formula  case  method  C-C distance at the transition state (a bond that the reaction forms) [Å]  lower bound on the transition state's imaginary frequency [cm-1]
otherwise H-covered diamond(001)-2×1  reaction C2H2(g) → C2H2* (addition to dangling bonds; one C atom bonds to the bare site) at a bare C atom, a neighbouring C bears H, 1.01 nm² cell  r2SCAN+rVV10  2.39  266